According to r2SCAN meta-GGA, Cd1 La6 Pb1 (Fm-3m) has a magnetization M of 0.2 Bohr magnetons per atom.
At the r²SCAN+rVV10 level, Br2 Ge2 I5 La6 (C2/m) shows a formation enthalpy of -1.6 eV per atom.
According to r²SCAN, of the electrons alone, at long wavelengths, RbScO2 (P63/mmc) has an index of refraction (n) of 1.940 and an optical anisotropy Δn of 0.120.
At the r2SCAN meta-GGA level, Ba2 O6 Sm1 Ta1 (I4/m) (remark: 4f moments left out) shows a magnetization M of 0.0 Bohr magnetons per atom.
At the isotropic Eliashberg theory in r²SCAN level, Ag1 Cd1 Li2 (Fm-3m) shows an isotropic Eliashberg T<sub>c</sub> (r2SCAN) of 0.9 K.
According to r2SCAN meta-GGA, Co1 Ni2 O4 (Cmmm) has a volumetric mass density of 6.03 g/cm^3, a signed distance to the hull of all other phases (positive above) of 87 meV/atom, a crystal binding energy relative to isolated atoms of 4.78 eV per atom and a DOS(E<sub>F</sub>) of 0.42 per eV per atom.
At the r2SCAN meta-GGA level, Bi1 Sb1 (R-3m) shows a solar absorptivity of a planar surface of 34 %, a plasmonic FOM (−Re ε/Im ε) at 250 nm of 0.90, a reflectivity at 250 nm of 55 %, a light transmittance τ<sub>v</sub> of a layer of thickness 10 nm under daylight illumination of 10 %, a difference in %R between polarizations (λ = 250 nm) of 2 points and a plasma frequency anisotropy ω<sub>p</sub>,mid/ω<sub>p</sub>,max along the principal axes of 1.
At the r²SCAN+rVV10 level, C6 Ca1 Li2 P1 (R3m) shows a magnetization M of 0.0 Bohr magnetons per atom.
At the DFT (PBEsol) level, Ga3 P2 Si5 (Pmma) shows a formation enthalpy of -0.1 eV per atom.
According to r2SCAN meta-GGA, Li2RhGe (Fm-3m) has a volumetric mass density of 6.30 g/cm^3, a crystal binding energy relative to isolated atoms of 3.38 eV per atom and a DOS(E<sub>F</sub>) of 0.36 per eV per atom.
According to DFT (PBEsol), CaRh2Ge2 (I4/mmm) has a λ⟨ω²⟩ of 86 meV² and a logarithmic average phonon frequency ω<sub>log</sub> of 17.2 meV.
At the r²SCAN, from the optical spectrum level, Cd5 Hg1 Li2 Mg2 (Amm2) shows a free-carrier plasma energy of 6.20 eV.
At the r²SCAN+rVV10 level, MgGa2Br8 (P-3) shows an atomic volume of 32 Å^3/atom.
At the r2SCAN meta-GGA level, Cu4 Li7 Si4 (P-43m) shows a volumetric mass density of 3.59 g/cm^3, a crystal binding energy relative to isolated atoms of 3.23 eV per atom and a DOS(E<sub>F</sub>) of 0.307 per eV per atom.
According to r2SCAN meta-GGA, Dion–Jacobson layered perovskite CsBa<sub>2</sub>Ta<sub>3</sub>O<sub>10</sub> (remark: without LO-TO splitting) has a highest Γ-point phonon frequency of 949 cm^-1.
At the DFT (PBEsol) level, SrMg4Ga3 (P4/mmm) (wavelength: 800, thickness: 10) shows a lowest plasma energy E<sub>p</sub> over electric-field directions of 4.52 eV, a plasma frequency anisotropy ω<sub>p</sub>,mid/ω<sub>p</sub>,max along the principal axes of 1, a reflectivity at 800 nm of 44 %, a plasmonic FOM (−Re ε/Im ε) at 800 nm of 0.00, a color coordinate L* of 83 and a color coordinate a* of -2.